Calculated properties

| crystal | system | functional | remark | Zn 2p XPS binding energy shift vs. the mean over Zn atoms in the defect-free film [eV] |
|---|---|---|---|---|
| InGaZnO4 quenched into the amorphous state at 3 K ps⁻¹ | Zn atom (neighbours O at 1.98, 2.02, 2.04, 2.06 and 2.25 Å; nearest metal Ga at 2.95 Å), sample 7, generated by quenching, no defect introduced | HSE06 ΔSCF on r2SCAN geometries | not checked against measurements; a learned potential made the glass | -0.02 |